## NH2/NH-terminated amorphous Si3N4 (4.3 NH2/nm², 4.3 NH/nm²), reaction NH2* + AcOH → OAc* + NH3 (AcOH = acetic acid), at a gas pressure of 10 Pa, in a 1.16 nm² simulation cell
transition-state theory on HSE06-D3(BJ)//r2SCAN+rVV10 results
remark: r2SCAN+rVV10 missed its lab check on sticking probabilities; an unconfirmed saddle; its edge-sharing tetrahedra may be unusually reactive; one patch of a glass that a learned potential made; the slab has a lower form; with estimated vibrations
log10(net TOF / s⁻¹) at 150 °C, without competing reactions: 0.6
log10(net TOF / s⁻¹) at 250 °C, without competing reactions: 0.4
log10(net TOF / s⁻¹) at 350 °C, without competing reactions: 0.2
log10(net TOF / s⁻¹) at 450 °C, without competing reactions: 0.1

## layer of adsorbed CH on β-Mo2N(001) with mixed Mo/N termination, lateral cell area: 1.08 nm²
optB88-vdW//rev-vdW-DF2 results
remark: not checked against measurements; the surface itself rearranges
adsorbate formation energy averaged over the layer, 6.5 nm⁻², with chemical potentials set by CH4(g) and H2(g): 0.87 eV
adsorbate formation energy averaged over the layer, 7.4 nm⁻², with chemical potentials set by CH4(g) and H2(g): 1.06 eV
adsorbate formation energy averaged over the layer, 11.1 nm⁻², with chemical potentials set by CH4(g) and H2(g): 1.52 eV
adsorbate formation energy averaged over the layer, 13.0 nm⁻², with chemical potentials set by CH4(g) and H2(g): 1.70 eV

## gaseous Mg(NHMe)2, name: bis(methylamido)magnesium
ωB97M-V//ωB97X-D3(BJ) results
N(2p) character of the hole left by vertical ionisation: 85 %
H(1s) character of the hole left by vertical ionisation: 11 %
hole-orbital RMS radius (vertical ionisation): 1.3 angstrom

## gaseous YCl3, name: yttrium trichloride
ωB97X-D3(BJ) results
harmonic vibrational wavenumber (mode 1 of 6, in increasing order): 43 cm-1
harmonic vibrational wavenumber (mode 2 of 6, in increasing order): 78 cm-1
harmonic vibrational wavenumber (mode 3 of 6, in increasing order): 80 cm-1
harmonic vibrational wavenumber (mode 4 of 6, in increasing order): 339 cm-1
harmonic vibrational wavenumber (mode 5 of 6, in increasing order): 397 cm-1
harmonic vibrational wavenumber (mode 6 of 6, in increasing order): 397 cm-1